We ran r²SCAN+rVV10 on orthorhombic CH10AlFN2O6P2 (space group Cmcm) and found that its hole eff. mass (c direction) is 8.3 m₀, its hole effective mass along the a axis is 10 m₀ and its effective mass of holes in the b direction is 22 m₀.
When monoclinic Tl5CmS4 (space group C2/m) is calculated with r²SCAN+rVV10, the hole effective mass at 14° from the c* axis is 0.30 m₀, the effective mass of holes in the b direction is 0.36 m₀ and the hole effective mass at 14° from the a axis is 1.4 m₀.
When monoclinic Cs2CeAcS4 (space group P2/m) is calculated with r²SCAN+rVV10, the effective mass of holes in the b direction is 33 m₀.
When rhombohedral MgCd3(CO3)4 (space group R-3) is calculated with DFT (r2SCAN), the effective hole mass parallel to the ab plane is 2.4 m₀.
When Cs3AgCr2O8 (space group P-3m1) is calculated with DFT (r2SCAN), the effective hole mass parallel to the ab plane is 11 m₀.
When triclinic C4H6ON2S2 (space group P-1) is calculated with r²SCAN+rVV10, the effective mass of holes at 16° to the b-axis is 1.8 m₀, the effective mass of holes at 18° to the bc-plane normal is 4.3 m₀ and the hole effective mass at 4° from the c* axis is 15 m₀.
We ran DFT (r2SCAN) on ErPaN2Se (space group I4mm) and found that its effective hole mass parallel to the ab plane is 0.58 m₀ and its hole eff. mass (c direction) is 1.1 m₀.
We ran r²SCAN+rVV10 on monoclinic C6H9N3OS (space group P21/c) and found that its mh* (9° from c) is 9.9 m₀, its effective mass of holes in the b direction is 16 m₀ and its effective mass of holes at 9° to the bc-plane normal is 37 m₀.
When rhombohedral CaTiSb(PO4)3 (space group R3c) is calculated with DFT (r2SCAN), the effective hole mass parallel to the ab plane is 14 m₀ and the hole eff. mass (c direction) is 11 m₀.
We ran DFT (r2SCAN) on chalcopyrite ZnSnN2 and found that its effective hole mass parallel to the ab plane is 0.99 m₀ and its hole eff. mass (c direction) is 0.99 m₀.
When Mg2V3O8 (space group P63mc) is calculated with r²SCAN+U, the effective hole mass parallel to the ab plane is 15 m₀ and the hole eff. mass (c direction) is 12 m₀.
When monoclinic ordered Sn0.5Ge0.5Se (space group P21/m) is calculated with r²SCAN+rVV10, the effective mass of holes at 33° to the bc-plane normal is 0.21 m₀, the effective mass of holes in the b direction is 0.34 m₀ and the hole effective mass mh* at 11° to the [10−1] axis is 2.1 m₀.
When monoclinic Li2NdTmSe4 (space group P2/m) is calculated with DFT (r2SCAN), the mh* (⊥ bc plane) is 0.35 m₀, the hole eff. mass (c direction) is 1.9 m₀ and the effective mass of holes in the b direction is 1.9 m₀.
When orthorhombic Cs3IF2 (space group Immm) is calculated with r²SCAN+rVV10, the hole effective mass along the a axis is 1.1 m₀ and the effective mass of holes in the b direction is 2.8 m₀.
We ran r²SCAN+rVV10 on orthorhombic CsTmCoS3 (space group Cmcm) and found that its hole eff. mass (c direction) is 0.61 m₀ and its hole effective mass along the a axis is 1.4 m₀.
We ran r²SCAN+rVV10 on monoclinic AgPtH2Cl8 (space group C2/m) and found that its effective mass of holes in the b direction is 1.5 m₀ and its hole effective mass along the a axis is 2.1 m₀.
We ran r²SCAN+rVV10 on monoclinic Ba3O2At2 (space group C2/m) and found that its effective mass of holes in the b direction is 2.2 m₀ and its hole effective mass along the a axis is 20 m₀.
We ran r²SCAN+rVV10 on monoclinic Rb2CuAuS2 (space group C2/m) and found that its hole eff. mass (c direction) is 0.17 m₀, its effective mass of holes in the b direction is 12 m₀ and its hole effective mass along the a axis is 32 m₀.
When orthorhombic BNH2F2 (space group Cmc21) is calculated with r²SCAN+rVV10, the hole eff. mass (c direction) is 0.70 m₀, the effective mass of holes in the b direction is 10 m₀ and the hole effective mass along the a axis is 13 m₀.
We ran r²SCAN+rVV10 on Y3Ag3TiSe8 (space group R-3m) and found that its effective hole mass parallel to the ab plane is 0.63 m₀ and its hole eff. mass (c direction) is 0.48 m₀.
When orthorhombic RbAuNpS3 (space group Cmcm) is calculated with r²SCAN+rVV10, the hole effective mass along the a axis is 1.5 m₀, the hole eff. mass (c direction) is 1.9 m₀ and the effective mass of holes in the b direction is 16 m₀.
When BaPbGeO4 (space group P212121) is calculated with DFT (r2SCAN), the effective mass of holes in the b direction is 1.5 m₀, the hole eff. mass (c direction) is 3.2 m₀ and the hole effective mass along the a axis is 6.0 m₀.
When C14H14O2S2 (space group C2/c) is calculated with r²SCAN+rVV10, the hole effective mass at 2° from the a axis is 1.9 m₀, the effective mass of holes in the b direction is 6.4 m₀ and the hole effective mass at 2° from the c* axis is 14 m₀.
When tetragonal CeBiNSe2 (space group P4/nmm) is calculated with r²SCAN+rVV10, the effective hole mass parallel to the ab plane is 0.89 m₀.
When tetragonal In2S3 (space group I41/amd) is calculated with DFT (r2SCAN), the effective hole mass parallel to the ab plane is 1.1 m₀.
When trigonal ScCrBr6 (space group P-31c) is calculated with r²SCAN+U+rVV10, the effective hole mass parallel to the ab plane is 7.4 m₀ and the hole eff. mass (c direction) is 6.8 m₀.
When monoclinic Na3Y2ScSe6 (space group C2/m) is calculated with r²SCAN+rVV10, the effective mass of holes in the b direction is 0.51 m₀, the hole effective mass along the a axis is 0.51 m₀ and the out-of-plane hole effective mass (⊥ ab) is 3.4 m₀.
When tetragonal Cs5AsP4S12 (space group P42/m) is calculated with r²SCAN+rVV10, the effective hole mass parallel to the ab plane is 1.8 m₀ and the hole eff. mass (c direction) is 5.6 m₀.
When triclinic BaHg2TcF8 (space group P-1) is calculated with DFT (r2SCAN), the hole effective mass mh* at 7° to the [1−10] axis is 28 m₀.
When orthorhombic RbNiScF6 (space group Imma) is calculated with r²SCAN+U, the hole effective mass along the a axis is 1.8 m₀.
When orthorhombic C5H9N3 (space group P212121) is calculated with r²SCAN+rVV10, the hole effective mass along the a axis is 3.3 m₀, the hole eff. mass (c direction) is 6.4 m₀ and the effective mass of holes in the b direction is 7.0 m₀.
We ran DFT (r2SCAN) on monoclinic RbK2GdF6 (space group C2/m) and found that its effective mass of holes at 4° to the bc-plane normal is 21 m₀.